First-principles data

Sr5TeSe4 (I4/m), (110) surface, ending in SrTe over SrSe, from the bulk band edges; r2SCAN+rVV10; E_vac − E_VBM 5.26 eV
alpha-SnS (Pnma), self-trapped hole; r2SCAN+rVV10 (remark: no self-trapped carrier was found); polaron binding energy 0.00 eV
monoclinic C9H4FeN2O4 (10-2) (P21/c), OH termination above H, from the bulk band edges; HSE06; electron affinity (EA) 2.34 eV
Ba3V1.5Nb0.5O8 (R-3m), configurationally random alloy; r2SCAN; alloy mixing energy E_mix 2.7 meV atom⁻¹; interaction parameter of mixing Ω_mix 0.095 eV per shared site; mass per unit volume 5.21 g/cm³; relative volume deviation from Vegard's law 0.0 %
triclinic C32H28F6N8O4Zn (P-1), chlorine at the fluorine position (ClF), on the 2i (0.5, 1.0, 0.66) site; r2SCAN+rVV10 with HSE06 band edges; number of singly occupied orbitals in the 0 charge state 0.00; number of singly occupied orbitals in the -1 charge state 1; number of singly occupied orbitals in the -2 charge state 0.00
ScRhGa2 (Cmcm), (001) surface, ending in Ga over ScRh; r2SCAN; E_surf 1.57 J/m²
orthorhombic Te2SO7 (110) (Pmn21), 2 O termination above O, from the bulk band edges; r2SCAN+rVV10; E_vac − E_VBM 7.68 eV
monoclinic DyMoO4Cl (C2/m), oxygen vacancy defect (VO), on the 4i (0.46, 0, 0.2) site; r2SCAN with HSE06 band edges (remark: further charges may be stable); emission FWHM at 300 K for hole capture in charge state +1 0.72 eV
post-titanite CaGe2O5 (100), 2 O termination above Ca, from the bulk band edges; HSE06; electron affinity (EA) 3.24 eV
tetragonal SrPdAgGe2 (001) (I-4m2), half a layer of Sr termination above Ge; r2SCAN; work function 2.06 eV
BaHo2PdO5 (P4/mbm), neutral O vacancy, site 8k at 0.36 0.86 0.26, O-rich; r2SCAN; formation energy before geometry optimization 4.99 eV; change in the non-4f part of the net moment 0.0 μ_B
monoclinic C3H6BiN9O (P21/c); HSE06; calculated energy band gap of an isolated layer 3.66 eV
Na(CH4ON2)Cl·H2O (C2), (100) surface, ending in H over H and N, from the bulk band edges; HSE06; electron affinity (EA) -0.24 eV
hexagonal V3S4 (10-10) (P63/m), V termination above S and, on the other side, S termination above S and VS; r2SCAN; mean specific surface energy 0.76 J/m²; azimuthally averaged mean surface stress (tensile > 0) 0.5 N/m
baddeleyite (ZrO2), scandium–vacancy defect pair (ScZr–VO); HSE06; binding energy E_b for (Sc_Zr–Vac_O)^2+ from Sc_Zr^0 + Vac_O^2+ (positive if bound) 0.54 eV; binding energy E_b for (Sc_Zr–Vac_O)^+ from Sc_Zr^- + Vac_O^2+ (positive if bound) 0.78 eV; binding energy E_b for (Sc_Zr–Vac_O)^0 from Sc_Zr^- + Vac_O^+ (positive if bound) 0.43 eV; binding energy E_b for (Sc_Zr–Vac_O)^- from Sc_Zr^- + Vac_O^0 (positive if bound) 0.00 eV
tetragonal Cu2MgGeTe4 (110) (I-42m), Te termination above 2 Cu, from the bulk band edges; r2SCAN+rVV10; E_vac − E_VBM 5.37 eV
orthorhombic CaV4O6 (010) (Cmcm), 2 O termination above O; r2SCAN; sphere-integrated magnetic moment of the topmost vanadium atoms 1.48 μ_B
orthorhombic Cu2HgSiSe4 (Pmn21), hydrogen interstitial defect (H_i), growth conditions most conducive to defect formation; r2SCAN with HSE06 band edges; E_f(q = +1, E_F = E_VBM) 0.93 eV; E_f(q = -1, E_F = E_VBM) 2.46 eV
BaZrO3 (I4/mcm), O vacancy, site 4a at 0 0 0.25; r2SCAN with HSE06 band edges (remark: further charges may be stable); charge-state transition level (+/2+) referenced to the VBM 3.40 eV; charge-state transition level (+/2+) under the CBM 1.30 eV; charge-state transition level (0/+) referenced to the VBM 4.25 eV; charge-state transition level (0/+) under the CBM 0.45 eV
tetragonal MgBeSn2P4 (I-4), iron at the tin position (FeSn), site multiplicity 2, Wyckoff letter b, coordinates 0, 0, 0.5; r2SCAN with HSE06 band edges; E_ZPL (electron capture, initial charge 0) 1.24 eV; relaxation energy for electron capture in charge state 0 0.18 eV; average vibrational quantum for electron capture by a centre of charge 0 37 meV; lower bound on the Huang–Rhys factor S for electron capture in charge state 0 5.0; classical NMP barrier (e⁻ capture, initial charge state 0) 1.53 eV; peak photon energy emitted if electron capture by the 0 charge state is radiative 1.06 eV
tetragonal NbAs (103) (I41md), Nb termination above NbAs and, on the other side, As termination above NbAs; r2SCAN; mean specific surface energy 1.96 J/m²; azimuthally averaged mean surface stress (tensile > 0) -0.8 N/m
R-phase Mg23Al30 (01-12), Mg termination above Al (out of MgAl) and Al; r2SCAN; work function 3.91 eV
monoclinic Pb3GeO5 (P21), thallium at the lead position (TlPb), 2a position with (x, y, z) = (0.01, 0, 0.02); r2SCAN with HSE06 band edges; charge-state transition level (-/0) referenced to the VBM 0.96 eV; charge-state transition level (-/0) under the CBM 2.34 eV
hexagonal Fe3GeTe2 (P63/mmc); r2SCAN+rVV10; density of states at the Fermi energy including spin-orbit interaction 0.40 per eV per atom